First-principles data

## bcc Mo, (1 1 1) facet, 8.1 Å thick film
PBE results
electronic density of states near the Fermi level (within about 0.2 eV): 0.735 states/eV per atom

## Nb4C2PS in P-6m2
PET-OMAD-S (machine-learned potential) results
minimum optical phonon frequency ω_min at the Γ point (imaginary modes negative): 99.95 cm⁻¹

## Ga5P3As2 in Cm, neutral Ga vacancy (VGa) (site 1 of 5), supercell of 30 atoms
PBEsol results
remark: doubtful: the moment doesn't fit the electron count, so bands are partly filled on this k-mesh
total spin moment ms of the cell: 0.556 Bohr magnetons
maximum atom-resolved spin moment: 0.073 Bohr magnetons

## In2TeSe, (110)-oriented film, parent-cubic {100} orientation, thickness of about 9 Å, with replacement of the outermost indium by lanthanum
r2SCAN+SOC results
computed VBM–CBM gap: 0.00 eV